Formula & Theory & Remark & out-of-plane static dielectric constant of the film \\
\hline
hexagonal Ru (10-11) with a trigonal GeO2 (10-10) overlayer & r2SCAN+rVV10 & this method missed its lab check & 6.44 \\
fcc Cu (100) with a tetragonal Zr3GeO8 (001) overlayer & r2SCAN+rVV10 & this method missed its lab check & 15.7 \\
hexagonal MoN (10-10) with an orthorhombic CaZrO3 (010) overlayer & r2SCAN+rVV10 & it rests on a soft mode; this method missed its lab check & 47.7 \\
tetragonal WSi2 (001) with an orthorhombic Si2N2O (110) overlayer & r2SCAN+rVV10 & this method missed its lab check & 5.93 \\
P4/nmm LaOBr(001) on Fm-3m Pt(100) & r2SCAN+rVV10 & this method missed its lab check & 11.1 \\
rutile RuO2 (110) with a hexagonal AlN (10-10) overlayer & r2SCAN+rVV10 & this method missed its lab check & 7.89 \\
hexagonal MoN (11-20) with a perovskite YScO3 (110) overlayer & r2SCAN+rVV10 & this method missed its lab check & 24.1 \\
Fm-3m CaF2(111) on monolayer WSe2 & r2SCAN+rVV10 & this method missed its lab check & 6.91 \\
rutile RuO2 (101) with a monoclinic Al2O3 (100) overlayer & r2SCAN+rVV10 & this method missed its lab check & 8.12 \\
hexagonal WN (10-12) with a perovskite LaLuO3 (100) overlayer & r2SCAN+rVV10 & this method missed its lab check & 25.7 \\
hexagonal Ti (0001) with a ferroelectric orthorhombic ZrO2 (210) overlayer & r2SCAN+rVV10 & this method missed its lab check & 22.8 \\
hexagonal Ti (0001) with a trigonal La2O3 (0001) overlayer & r2SCAN+rVV10 & this method missed its lab check & 25.2 \\
Fm-3m HfO2(111) on monolayer HfS2 & r2SCAN+rVV10 & it rests on a soft mode; this method missed its lab check & 33.4 \\
fcc Pt (100) with a tetragonal LaOF (001) overlayer & r2SCAN+rVV10 & this method missed its lab check & 10.7 \\
cubic RuAl (100) with a zircon-type HfSiO4 (110) overlayer & r2SCAN+rVV10 & this method missed its lab check & 11.4 \\
bcc W (110) with an orthorhombic ScAlN2 (110) overlayer & r2SCAN+rVV10 & this method missed its lab check & 10.3 \\
cubic FeCo (110) with a perovskite YScO3 (001) overlayer & r2SCAN+rVV10 & this method missed its lab check & 24.0 \\
fluorite-type NiSi2 (110) with a pyrochlore La2Zr2O7 (110) overlayer & r2SCAN+rVV10 & this method missed its lab check & 28.0 \\
cubic TiC (100) with a hexagonal AlN (10-10) overlayer & r2SCAN+rVV10 & this method missed its lab check & 7.90 \\
bcc W (100) with a HfO2 (010) [Pbca] overlayer & r2SCAN+rVV10 & this method missed its lab check & 22.7 \\
ZrS2 monolayer with a c-BN (110) overlayer & r2SCAN+rVV10 & this method missed its lab check & 7.14 \\
bcc Ta (110) with a trigonal Si3N4 (10-10) overlayer & r2SCAN+rVV10 & this method missed its lab check & 7.84 \\
bcc Nb (100) with a rhombohedral YOF (0001) overlayer & r2SCAN+rVV10 & this method missed its lab check & 11.3 \\
fcc Au (111) with a HfO2 (011) [Pbca] overlayer & r2SCAN+rVV10 & this method missed its lab check & 20.0 \\